Formula	Case	Functional	Remark	Result
zinc oxide	pair made of lithium replacing zinc and silver replacing zinc, charge -1, spin 1/2, about Cs symmetry, nucleus: Zn with 4 O at 1.92 to 1.98 Å, 3.21 Å from the atom with the most spin, mean of 2 alike	PBEsol on HSE06 geometries	the isotropic part lacks core polarization	a_iso(⁶⁷Zn) -6.23 MHz; axial component (A∥ − A_iso)/2 of the ⁶⁷Zn hyperfine tensor -0.82 MHz
gas-phase formation of GeH3SCH3 and H2 from GeH4 and CH3SH by protonolysis	-	ωB97M-V//ωB97X-D3(BJ)	-	Eckart tunneling correction factor for the highest transition state at 100 °C 17; Eckart tunneling correction factor for the highest transition state at 200 °C 3.9; Eckart tunneling correction factor for the highest transition state at 300 °C 2.3; Eckart tunneling correction factor for the highest transition state at 400 °C 1.8
Ge(100)-(2×1), with one H on each dimer atom	gain peak (mostly the N-C stretch of CH3 bonded to N; the lower in wavenumber of 2 such) in the infrared difference spectrum (after less before, reacting groups only, field normal to the surface, 20 cm-1 line width) of the step Ge-H* + Hf(NEtMe)4 → Ge-Hf(NEtMe)3* + HNEtMe, 1.3 nm² cell	r2SCAN+rVV10	the product may have lower forms	harmonic frequency 992 cm⁻¹
Si0.5Ge0.5(100)-(2×1):Cl with one Cl per dimer atom	reacted Cl2 (split into 2 × Cl (on Si)), coverage 0.82 per nm²	r2SCAN on r2SCAN+rVV10 geometries	one random arrangement of the alloy; other products may be lower	ΔE_vac (adsorbate-covered minus adsorbate-free surface) -0.05 eV